With GGA-PBEsol, we obtain for Y3Ru4Si12 [Cmce] a λ of 0.49, a share of the total EPC constant due to the three lowest-frequency phonon branches of 2 %, a superconducting critical temperature T_c of 1.5 K, an anisotropic T_c of 1.6 K, a McMillan T_c of 1.7 K and a superconducting transition temperature from the Allen–Dynes formula of 1.7 K. Experiment gives Hf2Ga (I4/mcm) a superconducting temperature of 0.21 K (C16 (Al2Cu type)). Calculations on Hf2Ga [I4/mcm] with PBEsol with spin–orbit coupling yield a λ of 0.50, a share of the total EPC constant due to the three lowest-frequency phonon branches of 27 %, a superconducting critical temperature T_c of 0.92 K, an anisotropic T_c of 1.0 K, a McMillan T_c of 1.0 K and a superconducting transition temperature from the Allen–Dynes formula of 1.1 K.